Computed values

compound	space group	case	theory	remark	result
4H-SiC	P63mc	N on C's site next to P on Si's site, 4H polytype, charge 0, on the C site with 4 Si at 1.88 to 1.90 Å and the Si site with 4 C at 1.88 to 1.89 Å	DFT-r2SCAN	-	C Bader charge (mean of 2 atoms, 2.2 Å from defect centre) -2.49 e; Bader charge of one C atom 2.3 Å from the defect center -2.50 e; Si Bader charge (mean of 3 atoms, 2.5 Å from defect centre) 2.81 e; Bader charge of one C atom 2.9 Å from the defect center -2.72 e; Si Bader charge (mean of 3 atoms, 3.7 Å from defect centre) 2.73 e; C Bader charge (mean of 2 atoms, 3.9 Å from defect centre) -2.74 e
the gas-phase dissociative ionization e⁻ + Sn(vinyl)2 → Sn(vinyl)⁺ + C2H3 + 2 e⁻	-	-	ωB97M-V//ωB97X-D3(BJ)	not checked against measurements	thermodynamic energy threshold E$_{thr}$ at 0 K 9.49 eV
(0001)-oriented β-Si$_{3}$N$_{4}$ with 6.0 NH$_{2}$ and 6.0 NH surface species per nm²	-	band of the scissor of NH2 bonded to Si (3 modes per cell) at the reacting site before the step N-H* + Hf(OMe)4 → N-Hf(OMe)3* + MeOH, 1.5 nm² cell	DFT-PBEsol	such values missed their lab check in r2SCAN+rVV10	intensity-weighted average harmonic wavenumber 1444 cm-1
coincidence interface of Cu(111) with W(110)	-	matched at 10:8 surface cells, rotated by 5.3°, W strained by -0.3% and -2.3%	r²SCAN+rVV10	not checked against measurements; an idealized interface	work of separation for cohesive failure in the Cu, leaving its interfacial layer bonded to the other side 3.81 J/m2
α-quartz SiO2	P3221	Mg on Si's site next to P on Si's site, charge 0, spin 1/2, about C1 symmetry, nucleus: O with 1 Si at 1.65 Å and 1 Mg at 1.99 Å, with the most spin	r²SCAN on HSE06 geometries	HSE06, which gave the structure, may spread the hole too far; in a test radical the isotropic part was over 25% off the all-electron value	isotropic ¹⁷O hyperfine constant A$_{iso}$ -69.8 MHz; ¹⁷O anisotropic HFCC A$_{aniso}$ (A∥ = A$_{iso}$ + 2A_aniso) -95.0 MHz
sapphire (Al$_{2}$O$_{3}$)	-	vacancy on the Al sublattice ($\mathrm{V_{Al}}$), net spin 3 μB at charge 0 and 2 μB at charge -1	HISS	the spin is unsure; such values missed their lab check	E$_{rel}$ (q = 0, from the q = -1 geometry) 1.57 eV; Huang–Rhys factor for lattice relaxation after the charge-state change -1 → 0, evaluated in charge state 0 22; effective phonon energy ħΩ in charge state 0, along the 0/-1 configuration coordinate 64 meV; E$_{rel}$ (q = -1, from the q = 0 geometry) 1.51 eV; Huang–Rhys factor for lattice relaxation after the charge-state change 0 → -1, evaluated in charge state -1 20; effective phonon energy ħΩ in charge state -1, along the 0/-1 configuration coordinate 66 meV
bare C54-TiSi2(001)	-	reaction MoCl5 → MoCl4* + Cl* at a full inhibitor layer of aniline (bound by aniline → C6H6N* + H*; 4.5 per nm²), 1.57 nm² cell, gas at 10 Pa	transition-state theory on optB88-vdW//r²SCAN+rVV10	not checked against measurements; from a constrained structure, not a true saddle; its electronic state is in doubt; other bonds change too; the adsorbed precursor is ionized, so this holds only at about one per cell; the inhibitors move aside, over an unknown barrier; the product can fall back, so it assumes a further step that takes 1 s; the slab has a lower form; the top may be a constrained point on the way into the layer; with estimated vibrations	log10(net TOF / s⁻¹) at 250 °C, without competing reactions -17.4; log10(net TOF / s⁻¹) at 400 °C, without competing reactions -14.6; log10(net TOF / s⁻¹) at 550 °C, without competing reactions -14.3
wurtzite-structure GaN containing 4.17 at.% lithium and 8.33 at.% titanium relative to total cations	-	stress-free, one quasi-random Ga42Ti4Li2N48 cell	DFT (LDA)	not checked against measurements	electromechanical coupling coefficient k_t² 2.0 %
amorphous MoO$_{3}$ surface bearing 4.1 OH groups per square nanometer, a model of the native oxide on Mo metal	-	inhibitor layer of (dimethylamino)trimethylsilane (bound by SiMe3(NMe2) + H* → SiC3H9* + C2H7N), 1.46 nm² cell	ωB97M-V//r²SCAN+rVV10	r2SCAN+rVV10 missed its lab check on layers' densities and losses; one patch of a glass that a learned potential made	saturated surface coverage, with filling stopped when sites run out or the energy gain per further molecule is more than 0.6 eV below that of the first 3.4 molecules per nm²
free pair of neutral scandium and chromium atoms	-	lowest electronic state found, head-on collision, by centre-of-mass energy	scalar-relativistic MP2	not checked against measurements; less sure, as one determinant describes the pair poorly; far from CCSD(T), as second order isn't enough	classical turning point at 3 eV 1.431 angstrom
reduced-density amorphous InGaZnO$_{4}$ (ρ = 5.53 g cm⁻³)	-	O atom (neighbours Ga at 1.84 Å (which has 4 O), Zn at 1.92 Å (4 O), In at 2.07 Å (5 O)), defect-free, quenched sample 8	HSE06 ΔSCF on r²SCAN geometries	not checked against measurements; a learned potential made the glass	XPS chemical shift ΔE$_{b}$ of the O 1s level relative to its mean in the defect-free film 0.51 eV
wurtzite AlN	P63mc	interstitial Cr, with the pure elements as reservoirs	DFT-HSE06	a lower state may be missing; a hybrid suits this metal reservoir poorly; not checked against measurements	formation energy for E$_{F}$ in the middle of the band gap 6.13 eV; equilibrium charge state for a mid-gap Fermi level 2 e; formation energy at the VBM for charge state +3 -1.23 eV; formation energy at the VBM for charge state +2 0.53 eV; formation energy at the VBM for charge state +1 3.41 eV; formation energy at the VBM for charge state 0 7.86 eV
Al(C$_{2}$H$_{5}$)$_{3}$Br adsorbed on Al-terminated γ-TiAl(110)	-	-	optB88-vdW//rev-vdW-DF2	the same calculation in rev-vdW-DF2 missed its lab check	formation energy ΔE$_{f}$ with respect to solid aluminum and gaseous HBr, CH$_{4}$ and H$_{2}$ 1.52 eV
gas-phase reaction W(OEt)6 → W(OEt)5 + OEt	-	-	a collision-limit estimate on ωB97M-V//PBE0-D3(BJ)	not checked against measurements	common logarithm of an upper bound on the high-pressure-limit rate constant in s⁻¹ at 200 °C -11.8; common logarithm of an upper bound on the high-pressure-limit rate constant in s⁻¹ at 300 °C -6.0; common logarithm of an upper bound on the high-pressure-limit rate constant in s⁻¹ at 400 °C -2.0
clean CoSi$_{2}$(111) surface with Si–Co–Si trilayer termination	-	surface Co atom (bonded to 7 Si, and to Si of the adsorbate; 0.4 Å below the adsorbate-free surface's top heavy atom) beside reacted SiH3(NiPr2) (split into C6H16NSi (on Co and Si) and H (on Co and Si)), coverage 0.91 per nm²	r²SCAN+rVV10	other products may be lower	shortest Co–Si bond 2.24 angstrom; distance from Co to its farthest bonded Si neighbor 2.45 angstrom; Co–Si bond length to the adsorbate 2.27 angstrom
2×1 reconstruction of the clean Si(001) surface	-	reaction SiH4(g) → SiH3* + H* (dissociative adsorption) at facing atoms of two dimer rows (bare Si and bare Si), 2.36 nm² cell	RPBE//r²SCAN+rVV10	r2SCAN+rVV10 missed its lab check on barriers; a state with two lone dangling bonds may have a lower, spin-polarized form	E$_{a}$ from the adsorbed state 0.12 eV; apparent barrier referenced to separated reactants 0.27 eV; activation energy of the reverse reaction 1.57 eV; maximum uphill energy along the reaction pathway, from any state to any later one 0.27 eV
Ti(CH$_{3}$)* → Ti* + CH$_{3}$* on the N/Ti-terminated (100) surface of TiN	-	-	optB88-vdW//rev-vdW-DF2	the same calculation in rev-vdW-DF2 missed its lab check	transition-state energy relative to the adsorbed reactant 1.09 eV
Si substituting for Ti at the coincidence interface of C54 TiSi2(001) with two sheets of graphene	-	one antisite atom per 0.59 nm², matched at 1:4 surface cells, rotated by 0.1°, graphene strained by -2.8% and -3.4%, with a the shortest axis and c the longest	r²SCAN+rVV10	not checked against measurements; an idealized interface, with no sites tried inside the graphene	free-surface segregation energy of an antisite atom in TiSi$_{2}$, segregated to the TiSi$_{2}$ fracture surface (negative if bound) -3.32 eV
P-4m2 phase of Si$_{3}$Ge in which indium substitutes for 12.5% of the germanium atoms (1.5×10²¹ dopants per cm³)	-	ordered alloy, periodic array of neutral dopants, at the undoped r2SCAN lattice	DFT-r2SCAN	not checked against measurements	SOC-induced change in E$_{VBM}$ − E$_{F}$ (undoped host, rigid-band approximation, same hole concentration) 0.037 eV
bare Ru(0001)	-	C atom (in C5O5W; bonded to O and W, and to 3 Ru of the surface) of reacted W(CO)6 (split into C5O5W (on Ru) and CO (on Ru)), coverage 0.99 per nm²	r²SCAN on r²SCAN+rVV10 geometries	other products may be lower	ground-state Bader charge of C 0.38 e; final-state partial charge on C from Bader analysis, including the charge of the core hole -0.31 e; gain in QTAIM electron population of the adsorbate due to the core hole (exaggerates the charge transfer) 1.12
TiO$_{2}$ in the rutile structure with Ga on 2 of the Ti sites and 1 O site left vacant in 8 formula units	-	lowest arrangement found, (001) film at 0% biaxial strain, space group P1, the ideal rutile cell's axes a ≤ b	DFT-PBEsol	not checked against measurements; functionals disagree on whether it's polar; undoped rutile TiO2 comes out much too soft; includes local shifts around the defects	mean polar off-centring of titanium along the a axis 0.074 angstrom; average polar displacement of Ti along b 0.049 angstrom; polar displacement parallel to c averaged over titanium sites 0.074 angstrom
TaCl$_{5}$···H$_{2}$O$_{2}$ precursor complex on the gas-phase protolysis pathway to Ta(OOH)Cl$_{4}$ + HCl	-	singlet	PW6B95-D3(BJ)//ωB97X-D3(BJ)	not checked against measurements	ΔH_298 with respect to the isolated reactants -63.7 kJ/mol
(10-10)-oriented 180° domain wall in CdSe with the wurtzite structure	-	the zigzag inversion boundary IDB*, at +3% biaxial strain across the polar axis	r²SCAN+rVV10	not checked against measurements	domain wall energy 80 mJ/m²; domain-wall motion barrier per unit wall area 128.1 mJ/m²; polarization change across the domain wall 88.8 μC/cm2
Cl-terminated Si$_{0.5}$Ge$_{0.5}$(100)-(2×1) (one Cl per dimer atom)	-	reaction Cl* + GeH4 → H* + GeH3Cl, 1.22 nm² cell, gas at 10 Pa	transition-state theory on rev-vdW-DF2//r²SCAN+rVV10	this method missed its lab check on sticking probabilities; one random arrangement of the alloy	Arrhenius activation energy of the reaction from the adsorbed state at 250 °C 1.24 eV; decadic logarithm of the rate coefficient in s⁻¹ for reaction out of the adsorbed state at 250 °C -0.9; base-10 logarithm of the reverse rate coefficient in s⁻¹ at 250 °C 3.1; log10 of the reactive sticking probability at 250 °C -14.0
ionizing electron–Mo(CO)(PF3) collision in the gas phase that yields the Mo(PF3) cation, a neutral CO fragment and 2 free electrons	-	-	PBE0-D3(BJ)//ωB97X-D3(BJ)	not checked against measurements; a ground state's spin is unsure	thermodynamic energy threshold E$_{thr}$ at 0 K 8.16 eV
a free-standing (010) film of 6 cation layers cut from polar orthorhombic (Pca21) ZrO2	-	polar axis c, with 3 H2O taken up on each face per 27 Å² cell	r²SCAN+rVV10	not checked against measurements	effective CN in cation plane 1, numbered from the surface inward and averaged over both faces 6.8; effective CN in cation plane 2, numbered from the surface inward and averaged over both faces 6.8; effective CN in cation plane 3, numbered from the surface inward and averaged over both faces 6.8
a shorted capacitor of monoclinic (P21/c) ZrO2 (001) between Ti-ended TiN(111) electrodes	-	8 cation planes thick, clamped to the polar phase's lattice, twofold axis a along the polar phase's long axis, rock-salt TiN strained to fit the film, abrupt single-domain model	r²SCAN+rVV10	the same calculation in HSE06 missed its lab check	average electron Schottky barrier of the top and bottom interfaces 0.44 eV; valence band offset to the electrode Fermi level, averaged over both interfaces 3.81 eV
amorphous In-Ga-Zn-O (In:Ga:Zn = 1:2:1)	-	O atom (neighbours Zn at 1.98 Å (which has 5 O), Ga at 2.01 Å (5 O), In at 2.18 Å (5 O), In at 2.25 Å (5 O); 2.79 Å from the defect) at an O vacancy (charge +2; the missing O was bonded to 3 In; nearest metals In at 2.3 Å, In at 2.5 Å, In at 2.7 Å, Ga at 3.3 Å and Ga at 3.9 Å)	LAK ΔSCF on r²SCAN geometries	not checked against measurements; a learned potential made the glass; without the cell's charged background, about 0.2 eV higher per unit of positive charge	XPS chemical shift ΔE$_{b}$ of the O 1s level relative to its mean in the defect-free film 0.23 eV
gaseous GeF(NH2)3	-	name: triaminofluorogermane	ωB97M-V//ωB97X-D3(BJ)	the ion is at best metastable	root-mean-square orbital radius r$_{rms}$ of the excess electron (relaxed anion) 2.0 angstrom
Si dangling bond with back-bonds to two Si and one Ge near the interface between the HfO$_{2}$/SiO$_{2}$ bilayer and Si$_{0.5}$Ge$_{0.5}$(001) pseudomorphic to Si	-	0.6 Å into the Si0.5Ge0.5 from interface 4, the lower (001) face of Si0.5Ge0.5 against SiO2	HISS	one site in one model; the same calculation in HSE06 failed its lab check on Si and SiC	(0/-1) charge transition level above the VBM of Si$_{0.5}$Ge$_{0.5}$ 0.59 eV
the reaction RhCl(CO)2* + Si* → Rh(CO)2* + SiCl* on Rh(211)	-	-	RPBE//rev-vdW-DF2	this method puts whole depositions too far uphill	ΔE$_{r}$ (each adsorbed species calculated separately) -0.43 eV
polar orthorhombic (Pca21) Hf0.5Zr0.5O2 with Te on 6.25% of the cation sites	-	stress-free, one quasi-random Hf15Zr15Te2O64 cell, single domain, axis 1 the long one and 3 along the polarization as counted from fluorite	r²SCAN+rVV10	not checked against measurements	33 component of the piezoelectric stress tensor e -1.11 C/m²; 31 component of the piezoelectric stress tensor e -1.59 C/m²; 32 component of the piezoelectric stress tensor e -1.32 C/m²; 15 component of the piezoelectric stress tensor e -0.27 C/m²; 24 component of the piezoelectric stress tensor e 0.67 C/m²